Simulation summary

crystal, case, functional, remark, "binding energy of the Ta 4f7/2 photoemission line (zero at the Fermi level, calibrated using one measured line) [eV]"
"bare cubic TaN(100), distorted", "surface Ta atom (bonded to 5 N, and to I of the adsorbate; 0.6 Å below the adsorbate-free surface's top heavy atom; one of 2 alike) beside reacted SiH2I2 (split into H2ISi (on Ta) and I (on Ta)), coverage 0.65 per nm²", r2SCAN ΔSCF on r2SCAN+rVV10 geometries, "its lab check passed, but had no case like this; the thin slab distorts; the surface is metastable, as it has a lower form; the slab is probably too thin, so it may be 0.4 eV off; its calibration, in a metal, may not carry over; other products may be lower", 23.88